First-principles data

Crystal & Space group & Theory & Result \\
\hline
Y2FeAgC & P4/mmm & r2SCAN meta-GGA & partial DOS of Y 4d states at E$_{F}$ per eV and Y atom 0.49; partial DOS of Fe 3d states at E$_{F}$ per eV and Fe atom 0.36; partial DOS of Ag 4d states at E$_{F}$ per eV and Ag atom 0.040; partial DOS of C 2p states at E$_{F}$ per eV and C atom 0.060 \\
Nb4PtC2 & Cmcm & r2SCAN meta-GGA & partial DOS of Nb 4d states at E$_{F}$ per eV and Nb atom 0.56; partial DOS of Pt 5d states at E$_{F}$ per eV and Pt atom 0.35; partial DOS of C 2p states at E$_{F}$ per eV and C atom 0.083 \\